Calculated properties

Compound, Case, Method, Result
gaseous ZrCl3(hfac)⁺, "doublet, cation of: trichloro(hexafluoroacetylacetonato)zirconium", ωB97X-D3(BJ), Zr Hirshfeld charge 0.78 e; least positive Hirshfeld charge at a single Cl center -0.06 e; most positive Hirshfeld charge on a single Cl atom 0.07 e; summed Hirshfeld atomic charges of the hexafluoroacetylacetonato ligand 0.14 e; Hirshfeld spin density on Zr 0.00; lowest integrated spin density on a single Cl atom (Hirshfeld partitioning) 0.00
gaseous ZrCl3(NiPr2)⁻, "doublet, anion of: trichloro(diisopropylamido)zirconium", ωB97X-D3(BJ), Zr Hirshfeld charge 0.36 e; least positive Hirshfeld charge at a single Cl center -0.36 e; most positive Hirshfeld charge on a single Cl atom -0.35 e; Hirshfeld charge on the diisopropylamido ligand -0.30 e; Hirshfeld spin density on Zr 0.80; unpaired spin population on each chlorine from Hirshfeld analysis 0.04